Calculated properties

[DFT-r2SCAN] CdGaAlSe3Te in P1: m_e* = 0.19 mₑ
[DFT (LDA)] AgSn5 in Cmmm (remark: without LO-TO splitting): highest optical phonon frequency at Γ = 108 cm⁻¹
[r2SCAN+D3(BJ)-ATM] GeZrSnO₆ in Cm, no. 8: computed energy gap = 2.70 eV
[r2SCAN+SOC] ordered CsPbICl₁.₅Br₀.₅ in Amm2, no. 38: heat of formation = -1.54 eV atom⁻¹
[SevenNet-l3i5 (machine-learned potential)] Ir₅Pt₃ in P4/mmm, no. 123, on the lattice of Ir5Rh3 (remark: without LO-TO splitting): highest optical phonon frequency at Γ = 187 cm⁻¹
[DFT-r2SCAN] HfNbPd in P4/nmm, no. 129, on the lattice of HfNbAg: phonon-limited basal-plane resistivity at 300 K = 32.12 micro-ohm cm, ρ_ph(300 K) along c = 33.77 micro-ohm cm, dimensionless electron–phonon coupling λ_el-ph = 0.534, electron mean free path λ (300 K) = 4.329 nm
[DFT-PBEsol] ordered Cs₀.₅Rb₀.₅H₂N in Pm, no. 6, on the lattice of CsKH4N2 (remark: without LO-TO splitting): highest optical phonon frequency at Γ = 3358 cm⁻¹
[LDA+SOC] cubic Laves phase TaCr₂: density of electronic states g(E) within roughly 0.2 eV on either side of the Fermi level = 1.065 states/eV per atom
[LC-ωPBE] SnGeSi6 in Pm, +0.75% shear strain between [100] and [001]: computed lowest direct band-gap energy E_dir = 4.891 eV
[DFT-r2SCAN] CsIF₆ in R3̄, no. 148, +2% biaxial strain in the (10-10) plane, other dimensions held: softest optical mode frequency at q = 0 (negative if unstable) = -82.01 cm⁻¹, average ε_∞ = 2.278, zero-frequency electronic refractive index (directional average) = 1.509
[HSE06+D3] Pb₂CdI₆ in P3̄1m, no. 162: cell parameter a = 7.828 angstrom, c-axis length = 7.156 angstrom, ρ = 5.633 g/cc, mean distance to the closest neighbouring atom = 3.072 angstrom, minimum first-shell distance around I = 3.026 angstrom, maximum first-shell bond length around iodine = 3.232 angstrom
[DFT-HSE06] ordered Ti₀.₅Hf₀.₅O₂ in I4₁/a, no. 88 (remark: doubtful: two programs disagree under PBEsol): c-axis length = 10.42 angstrom
[DFT-PBEsol] BaCu₂Te₂ in P3̄m1, no. 164, on the lattice of SrCu2Te2: softest optical mode frequency at q = 0 (negative if unstable) = 32.33 cm⁻¹
[MS2] Ga₃PAs₂ in P3m1, no. 156, +1% uniaxial strain along [0001]: V/N = 22.3 Å³ per atom
[OFR2] NaScS₂ in P3̄m1, no. 164: harmonic average of the effective mass of holes over crystal directions = 0.502 mₑ
[WC] SrO₃ in Aea2, no. 41, +4.5% shear strain between [100] and [010]: computed lowest direct band-gap energy E_dir = 2.076 eV
[PBEsol+D3(BJ)] Ga₂GeSe in I4̄2d, no. 122: heat of formation = -0.24 eV atom⁻¹
[DFT-PBEsol] Ca₂VNi₂ in C2/m, no. 12: heat of formation = 0.09 eV atom⁻¹
[DFT-r2SCAN] LaIrCo₂ in R3̄m, no. 166, on the lattice of LaFeCo2: net magnetic moment μ = 0.78 μB/atom
[PET-MAD-S 1.6 (machine-learned potential)] half-Heusler ScPtSb, -2% biaxial strain in the (110) plane: V/N = 20.9 Å³ per atom
[DFT-PBEsol] HfTiMnRu in P4mm, no. 99: heat of formation = -0.47 eV atom⁻¹
[HSE12] Co₄NiPd₃Si₄ in I4̄2m, no. 121: computed energy gap = 0.00 eV
[DFT-PBEsol] Sc₂InF₇ in Cmmm, no. 65: m_e* = 2.37 mₑ
[DFT-r2SCAN] ordered CsMgP₀.₅As₀.₅ in P4mm, no. 99: heat of formation = -0.81 eV atom⁻¹
[DFT-r2SCAN] Pt4AgTi4Cu in Pmm2 (remark: doubtful: the cell and its end members may not have kept one structure): excess enthalpy over a mechanical mixture of Pmmm Pt₄AgCu₅ and Pmmm Pt₄AgTi₅ = -41.53 meV/atom
[DFT (LDA)] Mg₂ZrO₄ in C2/m, no. 12: harmonic average of the effective mass of holes over crystal directions = 0.923 mₑ
[DFT-PBEsol] TiAl₂ in P6₃/mmc, no. 194 (remark: doubtful): electrical resistivity at 300 K = 34.9 micro-ohm cm
[MS2] BaFe₂P₂ in I4/mmm, no. 139: computed energy gap = 0.00 eV
[DFT (LDA)] ZrPtGa in P63/mmc, +1.5% uniaxial strain along [11-20]: V/N = 16.5 Å³ per atom
[DFT-PBEsol] W₃Co in Pm3̄n, no. 223, on the lattice of V3Co (remark: doubtful: two programs disagree under PBEsol): net magnetic moment μ = 0.02 μB/atom
[DD-r2SCANH+SOC] Ag3SiF7 in Cm, +1.5% biaxial strain in the (100) plane: computed lowest direct band-gap energy E_dir = 5.306 eV
[PET-OMat-S (machine-learned potential)] SnHfSi2O8 in Cmmm: G_H = 124.6 GPa, aggregate Young's modulus Y (VRH) = 316.4 GPa, Poisson's ratio (Voigt–Reuss–Hill average) = 0.270, speed of sound (longitudinal, polycrystalline) = 7.809 km/s, shear sound speed (polycrystalline) = 4.386 km/s, Debye temperature Θ_D from the average sound velocity = 668.2 K